At the PBEsol level, Ca4As2HBr [R-3m] (R-3m order with 20% unlike pairs) (remark: doubtful: the cell's symmetry or starting geometry may have kept it from a lower structure) shows a ΔE relative to the R-3m ordered structure (40% unlike pairs) of 213.1 meV per atom.

At the PET-OMat-S (machine-learned potential) level, InBi2Te4 [R3m, rhombohedral] (ordering with R3m symmetry, 10% of pairs unlike) (remark: doubtful: it includes the strain energy of another functional's geometry) shows a ΔE relative to the R-3m ordered structure (40% unlike pairs) of 26.88 meV per atom.

At the r²SCAN+rVV10 level, SiSb2Te4 [R3m, rhombohedral] (ordering with R3m symmetry, 30% of pairs unlike) shows a ΔE relative to the R-3m ordered structure (40% unlike pairs) of 0.564 meV per atom.

At the MACE-MPA-0 (machine-learned potential) level, GeAs2Te4 [R3m, rhombohedral] (ordering with R3m symmetry, 30% of pairs unlike) (remark: doubtful: it includes the strain energy of another functional's geometry) shows a ΔE relative to the R-3m ordered structure (40% unlike pairs) of 1.659 meV per atom.

At the r²SCAN level, Ca4As2ClI [R3m] (R3m order with 20% unlike pairs) shows a ΔE relative to the R-3m ordered structure (40% unlike pairs) of 181.5 meV per atom.

At the rev-vdW-DF2 level, GeBi2Te4 [R-3m, rhombohedral] (ordering with R-3m symmetry, 20% of pairs unlike) shows a ΔE relative to the R-3m ordered structure (40% unlike pairs) of 16.02 meV per atom.